First-principles data

r2SCAN meta-GGA predicts that CoLiN in Pnma has a ΔEf of -0.3 eV per atom. r2SCAN+rVV10 predicts that HfRhY in P4/nmm has a calculated density of 9.02 g cm⁻³, an energy above the convex hull of competing phases of 51 meV per atom, a cohesive energy (E_coh) of 6.22 eV per atom and a DOS at EF of 1.18 per eV per atom. r2SCAN meta-GGA predicts that In3AsS6 in P-1 has an ε_elec from r2SCAN of 8.15. r2SCAN meta-GGA predicts that the (102) surface of MoNiB2 in Pnma (no spin) has a work function Φ of 4.1 eV. r2SCAN meta-GGA gives B4NbW2 in Immm a calculated density of 12.14 g cm⁻³, an energy above the convex hull of competing phases of 8 meV per atom, a cohesive energy (E_coh) of 7.27 eV per atom and a DOS at EF of 0.30 per eV per atom. r2SCAN meta-GGA gives GeIr2Mg2 in Immm a G of 56 GPa and a Young modulus of 148 GPa. r2SCAN+U predicts that Co2H3O9P3Pb in R3m has a ΔEf of -1.7 eV per atom. G0W0@r2SCAN gives CaSc2O4 (calcium scandate) in Pnma a p-type Fermi surface complexity factor Nv*K* from G0W0 of 1.4, a single-shot GW effective mass of holes in the lightest direction of 1.54 m₀, a G0W0 hole effective mass along the heaviest direction of 4.55 m₀, an assured hole complexity factor (G0W0) of 1.4 and an assured m*_DOS,h (G₀W₀) of 2.73 m₀. r2SCAN meta-GGA gives ordered In0.5Ga0.5N in Pmc2_1 a calculated density of 6.61 g cm⁻³, an energy above the convex hull of competing phases of 33 meV per atom and a cohesive energy (E_coh) of 4.05 eV per atom. r2SCAN meta-GGA gives perovskite MnVO3 in Pnma a bulk modulus K of 213 GPa. r2SCAN meta-GGA gives LaSrZn10 in Pmmm a V/N of 18 Å^3/atom. DFT (PBEsol) gives ScAlO3 (scandium aluminate) in P6_3cm (temperature: 300) a PBEsol phonon thermal conductivity in the c direction at 300 K from the Boltzmann transport equation of 17.39 W m-1 K-1. r2SCAN meta-GGA gives Al9ErNi3 in R32 an imaginary part of the interband dielectric function averaged over 800–2500 nm of 18.4, a volume-normalized absorption cross-section of a small spherical particle in water, averaged over λ = 700–1350 nm of 4.1 μm² per μm³ and a volume-normalized absorption cross-section of a small spherical particle in water, averaged over λ = 400–700 nm of 8.8 μm² per μm³. r2SCAN meta-GGA gives GeMo2O8 in P2/c a calculated density of 5.32 g cm⁻³, an energy above the convex hull of competing phases of 86 meV per atom and a cohesive energy (E_coh) of 5.36 eV per atom. G0W0@r2SCAN, before the exciton gives TeO3 (tellurium trioxide) in R-3c a one-shot GW bandgap before subtracting the exciton binding energy of 3.47 eV. r2SCAN meta-GGA predicts that tetragonal double perovskite strontium zinc tungstate has a ΔEf of -2.7 eV per atom.